1. La4SbP2Se in P2/m, No. 10, neutral Se antisite on the P site (site 1 of 2), 32-atom cell, from the pure elements: LDA (remark: doubtful: it includes the strain energy of another functional's geometry) formation energy -1.1 eV
2. Ag2AlF5, (010) film, about 14 Å thick (on the ordered crystal's own axes), with Br for the outermost F: HSEsol IP 7.3 eV
3. YMn2GeSi in I4mm, (100) surface, 5.8 Å film: HSE06 net magnetic moment μ 1.3 Bohr magnetons per atom
4. Sc3Pt2(10-10) surface in P-3m1, No. 164, 3.9 Å film: LDA calculated band-gap energy 0.0 eV
5. Sr2Pt3Ga4Sn in P-4m2: r2SCAN average DOS within approximately ±0.4 eV of the Fermi level 0.441 states/eV per atom
6. SnGe4 in C2/m, neutral Ge vacancy (site 3 of 4), 30-atom cell: HSE06 average DOS within approximately ±0.4 eV of the Fermi level 0.191 states/eV per atom
7. Sc2PAs in R-3m, (11-20) surface, 5.6 Å film: SCAN+rVV10 average DOS within approximately ±0.2 eV of the Fermi level 0.357 states/eV per atom
8. Sb8Te3 in C2/m, No. 12: HSE06+D3(BJ) average DOS within approximately ±0.4 eV of the Fermi level 0.127 states/eV per atom
9. CaCoGa4 in Cmcm, Ge substituting for Ga (4-fold site), 12.5% Ge: WC average DOS within approximately ±0.4 eV of the Fermi level 0.449 states/eV per atom
10. NaLiZnO2 in P3m1, Cu substituting for Zn, 1 in 9: HSE06 (remark: doubtful) calculated max. energy gap near EF 2.841 eV
11. Pd8Cu(1 1 0) surface in I4/mmm, No. 139, 11.5 Å film: HSE06 work function 5.1 eV
12. 15R-zinc sulfide, S-site Br (site 1 of 5), 1 in 15: PBEsol substitutional energy 2.1 eV